Calculated properties

Compound  Space group  Case  Functional  Surface energy [J m-2]
(11-2)-oriented GdBi17Te17Se18S surface  Cm  -  r2SCAN+rVV10  0.38
(100)-oriented LaCoSi3 surface  I4mm  non-spin-polarized  r2SCAN  1.26
(130)-oriented LaBiAl2O6 surface  Cmc21  -  r2SCAN  1.38
CsBi2CuSe4  Cmc21  (131) surface  r2SCAN+rVV10  0.40
(103)-oriented Sc2TeS2 surface  Immm  -  r2SCAN  0.50
(112)-oriented RbHf2N3 surface  I4/mmm  -  r2SCAN  1.57
Ra4Nb6O13  I4/mmm  (001) surface  r2SCAN  0.30
(110)-oriented Y4Sb3O surface  P4/nmm  -  r2SCAN  0.73